DFT results

At the DFT-PBEsol level, a (100)-oriented tetragonal AuPdPtTi surface (I-4m2) (7.9 Å film) shows a surface energy σ of 2.23 J/m².
According to hybrid DFT (HSE06), a (101)-oriented tetragonal RuZr4 surface (I4/m) (12.1 Å film) has a calculated electronic band gap of 0.00 eV.
At the DFT (r2SCAN) level, W substituting for Cr in Hf2CrSi2 (P4/mbm) (1 in 6) shows a substitution energy E_sub of -0.57 eV.
According to DFT (r2SCAN), a (100) thin film of Ag5InSr (about 7 Å thick, with Hg for the outermost Ag) (remark: doubtful) has a density of states within about 0.2 eV of the Fermi energy of 0.278 states/eV per atom.
According to DFT-PBEsol, orthorhombic Hf5Ru6Ta (Immm) has a volume per atom of 16.3 Å³ per atom.
At the DFT-PBEsol level, a (110)-oriented monoclinic LiO2RbZn surface (C2/m) (12.7 Å film) shows an electron affinity χ of 1.66 eV.
At the r²SCAN+D3(BJ)-ATM level, Sb_Ti (site 2 of 4) in trigonal HfS4Se6Ti4 (P3m1) (25% Sb) shows a density of states within about 0.4 eV of the Fermi energy of 0.333 states/eV per atom.
At the HISS level, a (11-20)-oriented rhombohedral GaIn3PSb3 surface (R3m) (11.1 Å film) shows a calculated minimum vertical band gap of 1.381 eV.
At the DFT-PBEsol level, rhombohedral Al2Cu5 (R-3m) shows an E_f of -0.05 eV/atom.
According to MVS, Au_Pt in cubic Hf6PtSn (Pm-3) (1 in 4) has a density of states within about 0.4 eV of the Fermi energy of 0.808 states/eV per atom.
According to hybrid DFT (HSE06), C_Si× (4-fold site) in cubic C7GeSi8 (F-43m) (64-atom cell) has a calculated HOMO-LUMO energy gap ΔEHL of 0.000 eV.
At the DFT (LDA) level, Pb_Al (site 4 of 5) in tetragonal AgAl7La2 (P4mm) (1 in 28) shows a density of states within about 0.4 eV of the Fermi energy of 0.422 states/eV per atom.
At the DFT-PBEsol level, a (100)-oriented tetragonal C2NTi6 surface (P4_2/mnm) (5.0 Å film) shows a density of states within about 0.2 eV of the Fermi energy of 1.125 states/eV per atom.
According to LAK, Pt_Pd× in monoclinic PdPtS4 (P2_1/c) (24-atom cell) has a calculated largest spacing between adjacent energy levels near the Fermi level of 0.658 eV and a calculated HOMO-LUMO energy gap ΔEHL of 0.658 eV.
According to HSE03, a nanosheet of orthorhombic Cl3LiZn (Cmc2_1) (3 layers) has an IP of 8.56 eV.
At the hybrid DFT (HSE06) level, a (001)-oriented monoclinic O4WZn2 surface (C2/c) (10.8 Å film) (remark: doubtful: this method may have relaxed the cell to another structure than the given one) shows an electron affinity χ of 2.50 eV.
At the hybrid DFT (HSE06) level, orthorhombic KNaPdS2 (Cmc2_1) shows a calculated minimum vertical band gap of 2.747 eV.
According to rVV10, TiSe2 (R-3m) has an E_f of -1.07 eV/atom.
At the DFT (r2SCAN) level, a (010)-oriented orthorhombic La2N4W surface (Fddd) (5.3 Å film) shows an IP of 4.71 eV.
At the rev-vdW-DF2 level, a (11-20) thin film of ordered Ba0.5Sr0.5F (about 9 Å thick (on the ordered crystal's own axes)) shows a density of states within about 0.2 eV of the Fermi energy of 0.279 states/eV per atom.
At the DFT (r2SCAN) level, Nb_Mo× in trigonal C4MoNb6Ta (P3m1) (48-atom cell, from the pure elements) shows a defect formation enthalpy ΔHf of -0.63 eV.
At the DFT (r2SCAN) level, S_P (site 1 of 3) in trigonal As3NbP3Ta5 (P3m1) (1 in 9) shows a substitution energy E_sub of -0.13 eV.
According to PET-MAD-S 1.6 (machine-learned potential), B4PAsSb2 (R3m) has a bulk elastic modulus of 126 GPa.
At the DFT (r2SCAN) level, a (100)-oriented tetragonal Ge2HfSc2 surface (P4/mbm) (14.2 Å film) shows a nearest-neighbor distance averaged over all atoms of 2.709 Å, a distance between the top and bottom atomic planes of the slab of 12.92 Å and a smallest interatomic separation of 2.545 Å.
At the WC level, a (100)-oriented tetragonal NbPd4 surface (I4/m) (15.6 Å film) (remark: doubtful: it includes the strain energy of another functional's geometry) shows a surface energy σ of 2.36 J/m².
According to SevenNet-l3i5 (machine-learned potential), a neutral Pt-on-V antisite in V2FePt6 (P-62m) (27-atom cell, from the pure elements) (remark: not the ground state) has a defect formation enthalpy ΔHf of 1.40 eV.
At the DFT (r2SCAN) level, a (100)-oriented tetragonal BCCoZr surface (P4/nmm) (6.7 Å film) shows a density of states within about 0.2 eV of the Fermi energy of 0.468 states/eV per atom.
At the hybrid DFT (HSE06) level, Cl_S in tetragonal PdPt3S4 (P4_2/m) (1 in 16) (remark: doubtful: it includes the strain energy of another functional's geometry) shows a substitution energy E_sub of 1.78 eV.
At the hybrid DFT (HSE06) level, a (10-10)-oriented hexagonal Cu2Ti surface (P6/mmm) (10.9 Å film) shows a calculated electronic band gap of 0.00 eV.
According to DFT-PBEsol, La_Th in monoclinic BaK2S4Th (P2/m) (1 in 4) has a calculated largest spacing between adjacent energy levels near the Fermi level of 2.445 eV and a calculated HOMO-LUMO energy gap ΔEHL of 0.000 eV.
At the r²SCAN+D3(BJ)-ATM+SOC level, orthorhombic GaH2K (Cmcm) (remark: doubtful) shows a mh* (harmonic average over directions) of 0.300 m₀.
According to PET-MAD-S 1.6 (machine-learned potential), tetragonal PdRhTi4 (P4/mmm) has a Voigt–Reuss–Hill shear modulus of 59.71 GPa, a Young's modulus (Voigt–Reuss–Hill average) of 156.4 GPa, an elastic constant C11 of 199.4 GPa, an elastic constant C12 of 117.3 GPa, an elastic constant C13 of 111.4 GPa and an elastic constant C33 of 162.4 GPa.